Crystal & System & Method & Remark & Result \\
\hline
amorphous InGaZnO4 (cooled at 3 K/ps) & Zn atom (bonded to 4 O; 3.87 Å from the defect) at an O vacancy (charge 0; the missing O was bonded to 1 Ga and 3 Zn; nearest metals Ga at 1.6 Å, Zn at 1.8 Å, Zn at 1.8 Å, Zn at 3.1 Å and Ga at 3.4 Å) & LAK on r2SCAN geometries & such values missed their lab check; a learned potential made the glass & quadrupole coupling C_Q of ⁶⁷Zn 10.9 MHz \\
95° asymmetrical ($\bar{1}$ $\bar{1}$ 0)/($\bar{1}$ 0 1) grain boundary of TiSi (FeB structure) & - & PBEsol & not checked against measurements; may depend on the cell's size & grain boundary energy 1.56 J/m² \\
LaF3(0001) & reaction La* + 3 F* + HI(g) → La vacancy + LaF2I(g) + HF(g) at a top La atom (originally bonded to 9 F), 1.33 nm² cell & rev-vdW-DF2//r2SCAN+rVV10 & r2SCAN+rVV10 missed its lab check on which materials etch & overall reaction energy per atom removed 5.41 eV \\
hydroxylated monoclinic HfO$_{2}$($\bar{1}$11) with terminal and bridging OH densities of 2.3 and 2.3 nm⁻² respectively & band of the bend of OH bonded to two Hf and Mo (the higher in wavenumber of 2 such; one mode per cell) at the reacting site after the step Mo(CO)6 → Mo(CO)5* + CO, 1.3 nm² cell & PBEsol & such values missed their lab check in r2SCAN+rVV10; the product may have lower forms & harmonic wavenumber 1299 cm-1 \\
gas-phase ion-pair formation e⁻ + RuCpEt(CO) → RuEt(CO)⁺ (rearranged) + Cp⁻ + e⁻ & - & ωB97M-V//ωB97X-D3(BJ) & not checked against measurements; a ground state's spin is unsure & thermochemical threshold energy at 0 K 9.26 eV \\
gaseous Nb(NEt2)3 & name: tris(diethylamido)niobium & PBE0-D3(BJ)//ωB97X-D3(BJ) & the singlet is spin-contaminated, so the true gap may differ much & electronic energy of the singlet relative to the triplet 0.32 eV \\
CoCp(CO) adsorbed on Al/Co-terminated CoAl(110) & - & rev-vdW-DF2 & - & shortest bond from adsorbate Co to surface Al 2.38 Å; shortest bond from adsorbate Co to surface Co 2.56 Å; shortest bond from adsorbate C to surface Co 1.89 Å; shortest bond from adsorbate C to surface Al 2.26 Å; shortest bond from adsorbate O to surface Co 2.07 Å; longest Co-C bond length within the adsorbate 2.12 Å \\
TS geometry for migration of atomic hydrogen into the IrAl(110) surface terminated by both Al and Ir & the most weakly bound atom of an adsorbed layer of 9.8 H atoms/nm² (5 per cell), with the others left on the surface, between its most stable site up to 2.15 Å deep and that 2.15 to 4.3 Å deep & rev-vdW-DF2 & - & height of H above the clean surface's top atoms -2.39 Å; distance from H to the nearest Ir 1.67 Å; distance from H to the nearest Al 1.78 Å; distance from H to the nearest other H of the layer 3.82 Å; Bader charge of H -0.44 e \\